Calculated properties

[RPBE//r2SCAN+rVV10] Ge(111) covered by 1 ML H (one per top Ge atom), etch step (*Ge)3GeCl + Cl(g) → (*Ge)2GeCl2 + *Ge• (Cl• breaking the Ge-Ge back bond), simulation cell with a 1.25 nm² cross-section parallel to the surface (remark: not checked against measurements; its electronic state is in doubt; without the halogen atom's spin-orbit coupling): lowest reaction energy found among the sites, separated reactants to product = -0.81 eV
[HISS + transition-state theory with r2SCAN prefactors] hydrogen interstitial (H_i) in amorphous In-W oxide with In:W = 5:1, model 6 (165 atoms/cell) (remark: a learned potential made the glass; the activation energy is too high, to judge by measurements on In-Ga-Zn oxides): log₁₀(D / cm² s⁻¹) in charge state +1 at 100 °C = -22.8, log₁₀(D / cm² s⁻¹) in charge state +1 at 200 °C = -18.0, log₁₀(D / cm² s⁻¹) in charge state +1 at 300 °C = -14.8, log₁₀(D / cm² s⁻¹) in charge state +1 at 400 °C = -12.6
[transition-state theory with Eckart tunneling on PW6B95-D3(BJ)//ωB97X-D3(BJ)] gas-phase abstraction Rh(EtCp)(chd) + OH → Rh(cyclo[C(CHCH3)CHCHCHCH])(chd) + H2O, chd: 1,3-cyclohexadiene (remark: not checked against measurements; a lower saddle may exist; overstated, as the saddle lies below the reactants): log₁₀ of the rate coefficient in cm³ molecule⁻¹ s⁻¹ at 100 °C in the high-pressure limit = -10.9, log₁₀ of the rate coefficient in cm³ molecule⁻¹ s⁻¹ at 200 °C in the high-pressure limit = -11.3, log₁₀ of the rate coefficient in cm³ molecule⁻¹ s⁻¹ at 300 °C in the high-pressure limit = -11.6, log₁₀ of the rate coefficient in cm³ molecule⁻¹ s⁻¹ at 400 °C in the high-pressure limit = -11.7
[r²SCAN] amorphous Ga2O3, O atom (bonded to 3 Ga at 1.86 to 1.90 Å) (the lower in coupling of 2 such), defect-free, quenched sample 8 (remark: such values missed their lab check; a learned potential made the glass): ¹⁷O C_Q = 5.31 MHz, electric field gradient asymmetry parameter = 0.28
[r2SCAN+rVV10] one Br atom on free-standing graphene with a four-atom hole (one C and its three neighbours) whose 6 rim atoms each carry one H, at the transition state for passing through: distance to the membrane center plane = 0.31 Å, QTAIM charge of Br = -0.12 e, on-site magnetic moment of Br within the PAW radius = 0.01 Bohr magnetons, closest Br···C contact distance between guest and sheet = 1.97 Å, maximum displacement magnitude u_max among sheet atoms = 1.14 Å, distortion energy of the sheet = 2.11 eV
[HSE06] interstitial H in amorphous In-Al-Zn oxide (In:Al:Zn = 3:1:2), mean over samples (remark: a learned potential made the glass; not checked against measurements; the RPA puts such levels lower in energy; some of its traps are shallow in r2SCAN, and may ionise in a larger cell): (+1/-1) charge transition level below the conduction band minimum, between the most stable site of each charge state = -0.57 eV
[r²SCAN] Hf0.25Zr0.75O2 in the tetragonal P42/nmc structure with Al replacing 12.5% of the cations, charge-balanced by vacancies on 3.12% of the O sites, no applied stress, one SQS realization with cell contents Zr21Hf7Al4O62 (remark: not checked against measurements; the tetragonal cell is distorted, and is tetragonal only on average): short lattice constant of the pseudocubic cell = 5.051 Å, middle pseudocubic lattice parameter = 5.080 Å, largest pseudocubic lattice parameter = 5.162 Å
[HSE06 on r2SCAN+rVV10 geometries] vacancy-compensated Zr-doped Zn0.67Mg0.33O in the layered hexagonal phase, kept flat, with 2.08% Zr and 2.08% vacancies per cation site, no applied stress, one SQS realization with cell contents Zn30Mg16ZrO48 (remark: this method missed its lab check): theoretical E_gap (counting any defect levels) = 3.28 eV
[r²SCAN] TiAlN2 [I41/amd], B migration by the interstitial mechanism, on the way B takes a site of N and pushes that atom out, at the highest saddle for diffusion within the (001) plane, B next to 1 N: q_Bader(B) = 0.11 e, QTAIM atomic basin volume of B = 7.1 Å3
[G0W0@ωB97X-D3(BJ)//ωB97X-D3(BJ)] gaseous CH2OMe, name: methoxymethyl radical (remark: not checked against measurements): electron binding energy of occupied level 13, numbered downward from the highest with degenerate levels taken together = 32.8 eV
[r2SCAN+rVV10] W(110)-(2×1)-O (0.5 ML, threefold hollow sites) after adsorption of 10.6 F atoms/nm², simulation cell with a 1.13 nm² cross-section parallel to the surface (remark: a rebuilt layer, which a real surface needn't reach): mean Bader charge of lifted surface W bonded to 5 F from the added atoms, before modification = 0.38 e, mean Bader charge of lifted surface W bonded to 5 F from the added atoms, after modification = 3.41 e, avg. W–O backbond length, pre-modification (only bonds left intact, raised surface W with 5 added F attached) = 2.038 Å, W–O bond length following modification, averaged over the intact back bonds of raised surface W bonded to 5 added F = 1.914 Å
[rev-vdW-DF2] α-cristobalite SiO2(101) slab bearing 4.9 single silanols (≡Si-OH) per square nanometer of surface, band of the O-H stretch of weakly hydrogen-bonded OH bonded to Si (the higher in wavenumber of 2 such; 2 modes per cell) at the reacting site before the step O-H* + Hf(NEt2)4 → O-Hf(NEt2)3* + HNEt2, cell covering 1.6 square nanometres (remark: not checked against measurements): out-of-plane IR intensity per cell = 6.0 km/mol
[DD-PBE0 on HSE06 geometries] GaAs, S_As-V_Ga, charge -1, spin 1/2, about Cs symmetry, nucleus: As with 4 Ga at 2.45 to 2.47 Å, 4.16 Å from the atom with the most spin, mean of 2 alike: local spin population from Voronoi analysis = 0.026 electrons
[binary-encounter-Bethe (BEB) theory on G0W0 levels//ωB97X-D3(BJ)] gaseous MnO(OH)2, name: dihydroxooxomanganese (remark: not checked against measurements): maximum of the total ionization cross section σ_ion(E) for electron collisions = 9.11 Å², incident electron energy at maximum ionization cross section = 100 eV
[HSE06] AlN, Be_Al-Ca_Al, minimum-energy configuration at every charge state (remark: not checked against measurements): lowest eigenvalue of the elastic dipole tensor in charge state 0 (positive for lattice expansion) = -0.1 eV, intermediate eigenvalue of the elastic dipole tensor in charge state 0 (positive for lattice expansion) = 8.2 eV, highest principal component of the elastic dipole tensor, P_max (charge state 0, positive for expansion of the host) = 16.4 eV
[r2SCAN ΔSCF on HSE06 geometries] amorphous SiO2 on amorphous InGaZnO4, O atom (bonded to 1 O at 1.44 Å and 2 Ga at 1.93 to 2.11 Å; 4.2 Å from the defect's centre; 5.7 Å into the amorphous InGaZnO4 from the other interface) at interstitial O (charge 0; 6.2 Å into the amorphous InGaZnO4 from the interface) in a stack (remark: atoms' shifts narrowly missed their lab check; one small model of the interface; includes a wider rearrangement of the stack; atoms move off their sites): O 1s BE shift (reference: mean peak position inside the amorphous InGaZnO4, defect absent) = 1.96 eV
[rev-vdW-DF2] bare Ru(0001) substrate, ordered monolayer of the thiol C6HF5S (R-SH → RS* + ½ H2, R = pentafluorophenyl), 3.97 × 10¹⁴ molecules/cm², 2 per cell (remark: this kind of calculation missed its lab check): d_SAM (top uncoated-surface atom to top adsorbate atom, excl. H) = 7.7 Å
[RPBE on r2SCAN geometries] RhSi [Pnma], In on Rh's site (remark: not checked against measurements): In impurity formation energy, referenced to bulk In and bulk Rh = 3.01 eV
[binary-encounter-Bethe (BEB) theory on G0W0 levels//ωB97X-D3(BJ)] gaseous ZrCl4, name: zirconium tetrachloride (remark: not checked against measurements): Maxwellian electron-impact ionization rate coefficient at Te = 2 eV = 2.5e-16 m³/s, Maxwellian electron-impact ionization rate coefficient at Te = 3 eV = 2.7e-15 m³/s, Maxwellian electron-impact ionization rate coefficient at Te = 5 eV = 2.1e-14 m³/s, Maxwellian electron-impact ionization rate coefficient at Te = 10 eV = 1.2e-13 m³/s
[rev-vdW-DF2] elementary step SiH2I* → SiHI* + H* at the Si/Ti-terminated (0001) surface of Ti5Si3 (remark: this method missed its lab check; the program warned about an electronic state): activation energy from the adsorbed reactant = 0.38 eV
[HSE06] zircon-type ZrSiO4, F_O center, charge 0, spin 1/2, about Cs symmetry, nucleus: Si with 4 O at 1.62 to 1.63 Å, 3.54 Å from the atom with the most spin (remark: this charge is never the stable one): local spin population from Voronoi analysis = 0.002 electrons, s-orbital spin population in the atom's PAW sphere = 0.001 electrons, p contribution to the site's PAW-sphere spin magnetisation = 0.001 electrons
[rev-vdW-DF2//r2SCAN+rVV10] adsorbate-free Cu(100), reaction Ti(NMe2)4 → Ti(NMe2)3* + NMe2* (dissociative adsorption), cell cross-section 1.01 nm² parallel to the surface (remark: not checked against measurements): adsorption energy prior to reaction, negative for binding = -1.16 eV, reaction energy with the separated reactants as the zero of energy, to the product = -0.70 eV, energy of the product at the best site found, relative to the separated reactants = -1.29 eV
[HSE06] N_O-H complex near the a-HfO2/a-In2O3 interface, 0.6 Å into the a-In2O3 from interface 1 (remark: one site in one model; shallow levels aren't counted; the passivant doesn't stay bonded at the defect; includes a wider rearrangement of the stack; a more oxidized form may be more stable; its depth differs with its charge): equilibrium charge state for EF = E_VBM of a-In2O3 = 6 e, equilibrium defect charge in the n-type limit, EF = EC of amorphous In2O3 = 0.00 e
[r²SCAN] amorphous oxide of In and Zn in the atomic ratio 2:1, O atom (neighbours In at 2.14 Å (which has 5 O), In at 2.19 Å (5 O), In at 2.31 Å (4 O), In at 2.54 Å (6 O); 2.1 Å from the defect) at an O vacancy (charge 0; the missing O was bonded to 3 In; nearest metals In at 1.9 Å, In at 2.0 Å, In at 2.5 Å, Zn at 3.0 Å and Zn at 3.1 Å) (remark: not checked against measurements; a learned potential made the glass; with the core hole its sign may differ): initial-state O 1s binding energy relative to the average for oxygen in the defect-free film = 0.47 eV, initial-state O 1s core-level shift (CLS) from the same atom's binding energy in the pristine structure = 0.47 eV
[r2SCAN-D4//ωB97X-D3(BJ)] gas-phase dissociation LaH(OEt)2 → La(OEt)2 + H (remark: not checked against measurements): energy required to break the bond at T = 0 K = 2.67 eV
[HSE06 ΔSCF on r2SCAN geometries] amorphous oxide of In and Zn in the atomic ratio 5:1, O atom (neighbours In at 2.14 Å (which has 6 O), In at 2.15 Å (7 O), In at 2.19 Å (6 O), In at 2.26 Å (5 O)), defect-free quenched configuration #6 (remark: not checked against measurements; a learned potential made the glass): O 1s core-level binding energy shift relative to the O average in the defect-free film = -0.01 eV
[HSE06 on r2SCAN geometries] amorphous oxide of Ga and Zn in the atomic ratio 1:1, Zn atom (bonded to 3 O; to 4 O without the defect; 3.03 Å from the defect) at an O vacancy holding one H (charge -1; as H on metal; the missing O was bonded to 2 Ga and 1 Zn; nearest metals Zn at 1.7 Å, Ga at 1.9 Å, Zn at 2.5 Å, Zn at 3.0 Å and Ga at 3.1 Å) (remark: such values missed their lab check; a learned potential made the glass; metals trap two of the electrons; includes a lasting rearrangement of the glass): ⁶⁷Zn NQCC (C_Q) = 48.3 MHz
[DD-PBE0 on HSE06 geometries] HfZrO4 [Pc], F on O's site next to N on O's site, polar orthorhombic phase, Hf and Zr in alternate (001) planes, charge +1, spin 1/2, on the O site with 1 Hf and 2 Zr at a mean 2.11 Å and the O site with 2 Hf and 1 Zr at a mean 2.11 Å, about C1 symmetry, nucleus: O with 2 Hf at 2.14 to 2.23 Å and 2 Zr at 2.14 to 2.26 Å, 2.79 Å from the atom with the most spin (remark: this charge is never the stable one): ¹⁷O A_iso = -10.3 MHz, ¹⁷O dipolar hyperfine coupling T (A∥ = a_iso + 2T) = -4.26 MHz, ¹⁷O NQCC = -1.56 MHz, local spin population from Voronoi analysis = 0.025 electrons
[ωB97M-V/SMD//B3LYP-D4] the aqueous cleavage of the Sn-N bond of Sn(OH)3-NHSn(OH)3 (a cluster model of the oxidised surface of a nitride of Sn) by acid hydrolysis with H3O⁺, 3 further explicit waters, etchant at 1 mol/L, hydrolysis (remark: this method missed its lab check; includes the metal's uptake of water; the metal may hold too few waters; forms with a further bridge, which can be much lower, were left out): Eel(reactant complex) − Eel(separated reactants) = -200.8 kJ mol⁻¹, electronic energy of the post-reactive complex measured from the reactants at infinite separation = -220.6 kJ mol⁻¹
[RPBE on rescaled r2SCAN geometries] Ta [Im-3m], free-standing [110] nanowire (d = 1.54 nm), 48 atoms per period (remark: functionals differ widely on its moments): electronic density of states at the Fermi energy, N(EF) = 1.43 states/(eV atom)
[PBE0-D3(BJ)//ωB97X-D3(BJ)] gas-phase silylation reaction Zn(C2H5)2 + Si2Cl6 → Zn(SiCl3)(C2H5) + SiCl3CH2CH3 (remark: not checked against measurements): reaction enthalpy ΔHr (298 K) = -77.6 kJ mol⁻¹
[r2SCAN with HSE06 band edges] MgZn3Se4 [P-43m], Si on Se's site, an ordered alloy (remark: such peaks were too low in GaN): PL peak position for radiative hole capture by the -1 charge state = 0.99 eV